Simulation summary

Calculations on Ag$_2$AuPt (space group #25) with r2SCAN yield a ΔH$_f$ of -0.03 eV atom⁻¹.
With PBEsol, we obtain for Cs3GaAs2 (space group C2/c) a ΔH$_f$ of -0.41 eV atom⁻¹.
Calculations on ordered ScIn$_2$Te$_{2.5}$S$_{1.5}$ (space group #6) with GAM (remark: doubtful: it includes the strain energy of another functional's geometry) yield a ΔH$_f$ of -0.45 eV atom⁻¹.
With AM05, we obtain for Cu2ZnIn2Se5 (space group Cm) (remark: doubtful: it includes the strain energy of another functional's geometry) a ΔH$_f$ of -0.39 eV atom⁻¹.
Calculations on Zr4CSb2As (space group P-3m1) with r2SCAN yield a ΔH$_f$ of -0.95 eV atom⁻¹.
Calculations on AlFeCr$_2$ (space group #216) with r2SCAN (remark: doubtful) yield a ΔH$_f$ of 0.01 eV atom⁻¹.
With r2SCAN, we obtain for PtY$_3$ (space group #62) a ΔH$_f$ of -0.78 eV atom⁻¹.
Calculations on Ni5SiSe2 (space group I4/mmm) with rVV10 yield a ΔH$_f$ of -0.35 eV atom⁻¹.
Calculations on LiNaTe (space group #189) with HSE06 yield a ΔH$_f$ of -1.10 eV atom⁻¹.
Calculations on NbRu6Al5 (space group Immm) with SG4 (remark: doubtful: it includes the strain energy of another functional's geometry) yield a ΔH$_f$ of -0.63 eV atom⁻¹.
Calculations on ordered Cs$_{1.5}$Rb$_{0.5}$AgBi (space group #6) with PBEsol yield a ΔH$_f$ of -0.31 eV atom⁻¹.
With PET-OMat-S (machine-learned potential), we obtain for Al$_2$Hf$_6$N (space group #225) a ΔH$_f$ of -0.59 eV atom⁻¹.
Calculations on Fe4Co5Al3 (space group Imm2) with PBEsol yield a ΔH$_f$ of -0.33 eV atom⁻¹.
With r2SCAN, we obtain for AuPd$_5$V$_2$ (space group #139) (remark: not the ground state) a ΔH$_f$ of -0.26 eV atom⁻¹.
With MACE-MPA-0 (machine-learned potential), we obtain for CdPb$_4$TeS$_4$ (space group #71) a ΔH$_f$ of -0.47 eV atom⁻¹.
With r2SCAN, we obtain for CuRu$_4$Ti$_5$ (space group #83) a ΔH$_f$ of -0.67 eV atom⁻¹.